Simulation summary

F atom loss from gaseous ZrF4(CO) to form ZrF3(CO) / B2GP-PLYP-D3(BJ)//ωB97X-D3(BJ) (remark: not checked against measurements) / bond dissociation energy at 0 K: 6.49 eV
gas-phase dissociation SiEt3 → SiEt2 + C2H5 / PBE0-D3(BJ)//ωB97X-D3(BJ) (remark: not checked against measurements) / bond dissociation energy at 0 K: 2.62 eV
Cl atom loss from gaseous TiCl3(NCO) to form TiCl2(NCO) / r2SCAN-D4//ωB97X-D3(BJ) (remark: not checked against measurements) / bond dissociation energy at 0 K: 4.22 eV
gas-phase dissociation SiMeI3 → SiI3 + CH3 / ωB97M-V//ωB97X-D3(BJ) (remark: not checked against measurements) / bond dissociation energy at 0 K: 3.70 eV
the gas-phase dissociation SnCl2(OH2) → SnCl2 + H2O / PBE0-D3(BJ)//ωB97X-D3(BJ) (remark: not checked against measurements) / bond dissociation energy at 0 K: 0.64 eV
H atom loss from gaseous SnH2F2 to form SnHF2 / r2SCAN-D4//ωB97X-D3(BJ) (remark: not checked against measurements) / bond dissociation energy at 0 K: 2.93 eV
the gas-phase dissociation FeBr2(CO)4 → FeBr2(CO)3 + CO / PBE0-D3(BJ)//ωB97X-D3(BJ) (remark: not checked against measurements; a ground state's spin is unsure) / bond dissociation energy at 0 K: 0.97 eV
Cl atom loss from gaseous SnCl2I to form SnClI / PBE0-D3(BJ)//ωB97X-D3(BJ) (remark: not checked against measurements) / bond dissociation energy at 0 K: 2.06 eV